First-principles data

Task: estimate the RPBE on r²SCAN geometries result for Mn_i diffusion in MoP (P-6m2, #187).
Answer: Mn magnetic moment at the saddle point 1.74 μ_B

Task: estimate the PBEsol on r²SCAN geometries result for the manganese interstitial (Mn_i) in Mo2C (Pbcn, #60).
Answer: local magnetic moment on Mn 0 μ_B

Q: What does optB86b-vdW on r²SCAN geometries give for Mn migration by the vacancy mechanism in TiSi2 (Cmcm) (on Ti's site, paired with a vacancy of Ti, axes a < c < b)?
A: The Mn magnetic moment at the saddle point is 1.08 μ_B.